IGZO in R3m, #160, P_Ga, ordered approximant, 1e20 defects/cc, each with charge +2, excl. free-carrier scattering, directional avg.
functional: PBEsol (partly with r²SCAN force constants) + T-matrix and Boltzmann transport
remark: the same calculation in r2SCAN missed its lab check on dopants that give free carriers; the defect's scattering is probably a little low; the real, disordered material conducts heat much less well
lattice thermal conductivity at 200 K: 32.8 W/(m K)
lattice thermal conductivity at 400 K: 14.5 W/(m K)
lattice thermal conductivity at 600 K: 9.32 W/(m K)

elementary step *Ti(NH) → *TiN + *H over N/Ti-terminated TiN(100)
functional: rev-vdW-DF2
remark: this method puts whole depositions too far uphill
reaction energy (each species adsorbed separately): 0.61 eV

sinoite (disilicon dinitride oxide), (F_O–V_N) defect complex, charge -1, spin 1/2, about C1 symmetry, nucleus: Si with 1 O at 1.63 Å and 3 N at 1.72 to 1.73 Å, 2.99 Å from the atom with the most spin
functional: HSE06
net spin on the atom (in its Voronoi cell): 0.012 electrons
net s spin on the atom (in its PAW sphere): 0.003 electrons
net p spin on the atom (in its PAW sphere): 0.005 electrons
net d spin on the atom (in its PAW sphere): 0.002 electrons

amorphous indium gallium oxide with an atomic In:Ga ratio of 1:5, O atom (bonded to 3 Ga; 3.28 Å from the defect) at interstitial H (charge -1; as H on metal; nearest metals Ga at 1.6 Å, In at 2.5 Å, Ga at 3.0 Å, Ga at 3.2 Å and Ga at 3.5 Å)
functional: r2SCAN
remark: such values missed their lab check; a learned potential made the glass; usually not the lowest form at this charge
quadrupole coupling C_Q of ¹⁷O: 4.81 MHz
field-gradient asymmetry η: 0.13